Cd2Be2S3Se (No. 160) by PET-OMat-S+D3(BJ) (machine-learned potential) → formation energy -0.71 eV per atom
TaPtIn (No. 216) by PET-OMat-S (machine-learned potential) → formation energy -0.38 eV per atom
KCu3SSe (No. 156) by DFT-HSE06 → formation energy -0.62 eV per atom
LuOsH6 (No. 166) by DFT-HSE06 (remark: doubtful: it includes the strain energy of another functional's geometry) → formation energy -0.19 eV per atom
MgSnO3 (magnesium metastannate) (No. 11) by DFT-PBEsol (remark: doubtful: it includes the strain energy of another functional's geometry) → formation energy -1.78 eV per atom
TiRuAuPt (Pmmm) by DFT-HSE06 (remark: doubtful: it includes the strain energy of another functional's geometry) → formation energy -0.52 eV per atom
BeCdGeS3O (No. 1) by DFT-r2SCAN → formation energy -1.03 eV per atom
Ti2TaIn (No. 123) by DFT-PBEsol → formation energy -0.17 eV per atom
Sc2TaNbO8 (No. 2) by DFT-PBEsol → formation energy -3.18 eV per atom
InGaAl4N2As4 (No. 8) by r²SCAN+SOC (remark: doubtful: it includes the strain energy of another functional's geometry) → formation energy -0.42 eV per atom
Ca4Mg4SnGe3 (No. 107) by DFT (LDA) → formation energy -0.56 eV per atom
KTlTe2 (I4/mcm) by DFT (LDA) → formation energy -0.56 eV per atom
A15 Mo3Sn (No. 223) by rSCAN (remark: doubtful: it includes the strain energy of another functional's geometry) → formation energy 0.04 eV per atom
TiNi4Pt (No. 216) by SCAN+rVV10 → formation energy -0.44 eV per atom
Ag5Sn (C2) by DFT (LDA) (remark: doubtful: it includes the strain energy of another functional's geometry) → formation energy 0.00 eV per atom
SnGeSeTe (R3m) by DFT-PBEsol → formation energy -0.26 eV per atom
Cd3ZnTe4 (No. 6) by SCAN+rVV10 (remark: doubtful: it includes the strain energy of another functional's geometry) → formation energy -0.43 eV per atom
Sc2CAs (No. 194) by BEEF-vdW → formation energy -0.86 eV per atom
MgCd2Zn5Se8 (No. 156) by DFT-PBEsol → formation energy -0.69 eV per atom
Ba4Li3AgAs4 (No. 44) by PET-MAD-S 1.6 (machine-learned potential) → formation energy -1.14 eV per atom
Ti2GaC (R3m) by MACE-MPA-0 (machine-learned potential) → formation energy -0.77 eV per atom
SnGeSe2 (No. 8) by DFT (LDA) → formation energy -0.20 eV per atom
Hf4S2Se5Te (No. 156) by DFT (LDA) (remark: doubtful: it includes the strain energy of another functional's geometry) → formation energy -1.34 eV per atom
SrY2F8 (No. 12) by DFT-PBEsol → formation energy -4.10 eV per atom
MgZnSe2 (No. 156) by DFT-PBEsol → formation energy -0.92 eV per atom
Ni2PdSe4 (No. 65) by DFT-r2SCAN → formation energy -0.21 eV per atom
MgYNO (Pmc21) by DFT-HSE06 → formation energy -2.15 eV per atom
CoNi4 (Immm) by DFT (LDA) (remark: doubtful: it includes the strain energy of another functional's geometry) → formation energy 0.02 eV per atom
MoNi3Zn2 (No. 123) by PET-OMat-S (machine-learned potential) → formation energy -0.18 eV per atom
MgZnPbSnS4 (No. 10) by DFT-r2SCAN → formation energy -0.80 eV per atom
Ba2Rh4Ga2AsP (No. 38) by PET-OMat-S (machine-learned potential) → formation energy -0.80 eV per atom
Sn2SSe (No. 166) by SCAN+rVV10 → formation energy -0.39 eV per atom